Calculated properties

MgYAuPb (F-43m) (+2% biaxial strain in the (001) plane, other dimensions held) was studied in SevenNet-0 (machine-learned potential) (remark: without LO-TO splitting), where its top optical phonon equals 159 cm⁻¹.

Within DFT-PBEsol, lead lanthanum niobium oxide (Pb2LaNbO6) (Pmm2) is found to have a volume of 17.2 Å³ per atom.